Computed values

HSE06 hybrid DFT predicts that a water interstitial (H2O or 2 OH) in a-InGaZnO4 (quench rate 270 K ps⁻¹) (at a site beside a void where it rests at charge 0 as two hydroxyls, with O bonded to Ga at 1.99 Å, Zn at 2.02 Å, Zn at 2.03 Å, and O bonded to Ga at 2.03 Å, In at 2.26 Å, In at 2.46 Å) (remark: a learned potential made the glass; not checked against measurements, and a related check on crystals missed; one site in one model) has an energy change on splitting the molecule into two hydroxyl groups of -0.82 eV.